## InGaZnO4 (IGZO) (space group P2/m), V(O)-V(O), Ga and Zn ordered in rows, charge 0, on the O site with 2 Ga at 1.88 to 2.15 Å and 2 Zn at 1.97 Å, atom: Zn with 4 O at 2.01 to 2.26 Å, 1.7 Å from the defect
r2SCAN ΔSCF results
remark: such values missed their lab check, which had only other elements
change in zinc 2p binding energy from its perfect-crystal value: 0.22 eV
Zn 2p initial-state CLS vs. defect-free bulk: 0.81 eV
final-state relaxation contribution to the Zn 2p BE shift from the perfect-lattice value: -0.59 eV

## the reaction Ir(Me-amd)* + O* → Ir* + CH3NC(CH3)(O)NCH3* on Ir(111), Me-amd: N,N'-dimethylacetamidinate
harmonic transition-state theory on RPBE//rev-vdW-DF2 results
remark: the saddle is only one stage's, and another may be higher; DFT didn't follow the whole path
log10 of the forward rate constant in site⁻¹ s⁻¹ at 200 °C and unit coverages: -14.5
log10 of the forward rate constant in site⁻¹ s⁻¹ at 300 °C and unit coverages: -10.2
log10 of the forward rate constant in site⁻¹ s⁻¹ at 400 °C and unit coverages: -7.1
log10 of the reverse rate constant in s⁻¹ at 300 °C, per site at unit coverages: 7.5

## Nb (niobium) (space group Im-3m), Sn(Nb) center
r2SCAN meta-GGA results
ΔV_rel, 216-site supercell: 2.9 Å^3
shortest defect–Nb distance: 2.94 Å
Bader net charge of the tin atom forming the defect: -0.93 e

## gas-phase dissociation MoH2Cl4⁺ (in loosely held pieces) → MoH2Cl3⁺ (rearranged) + Cl
ωB97M-V//ωB97X-D3(BJ) results
remark: not checked against measurements
energy change on dissociation at 0 K: 2.95 eV

## non-crystalline SiO2 with 4.1 surface OH groups per square nanometer, reaction OH* + MeSO3H → O3SMe* + H2O (MeSO3H = methanesulfonic acid), supercell area of 1.45 nm²
r2SCAN+rVV10 results
remark: this method missed its lab check on barriers; one patch of a glass that a learned potential made; the slab has a lower form
ΔE‡ (from the adsorbed state): 0.64 eV
E_TS − E(separated reactants): -0.60 eV

## theta-tantalum nitride (space group P-6m2), In(Ta)-V(Ta), at the lowest point of the migration energy curve
r2SCAN meta-GGA results
remark: a rival form or path lies close; not checked against measurements
algebraically smallest eigenvalue of P_ij, the elastic dipole tensor (positive if the crystal expands): -13.3 eV
P_2, elastic dipole tensor eigenvalue with P_1 ≤ P_2 ≤ P_3 (positive for expansion): 5.4 eV
maximum eigenvalue of the elastic dipole tensor P_ij (positive = expansive): 7.7 eV

## Sc segregated at the Σ3 (111)[1-10] symmetric tilt grain boundary in fcc Cu, 1 solute atom per 0.66 nm²
DFT (PBEsol) results
remark: only its sign in r2SCAN was checked against measurements
Δ(2γ_int) per solute atom in the Rice-Wang model, solute at its most stable site on either fracture surface (negative = embrittling): -0.59 eV

## Ga-Zn-O in the amorphous phase (Ga:Zn at. ratio 1:5), O atom (bonded to 1 Ga and 2 Zn at 1.79 to 1.93 Å), quenched sample no. 2, free of defects
r2SCAN meta-GGA results
remark: such values missed their lab check; a learned potential made the glass
¹⁷O quadrupole coupling constant (C_Q): -3.60 MHz
electric field gradient asymmetry parameter: 0.64